DFT results

ordered Ge0.75Si0.25 (Pmma, No. 51), C_Ge center (site 1 of 3), 1 out of 24; GGA-PBEsol; calculated energy gap between occupied and unoccupied states 0.000 eV
Sc3In2AlN6 (P2/m, No. 10), Pb_In center, 1 out of 4; TASK; calculated energy gap between occupied and unoccupied states 0.000 eV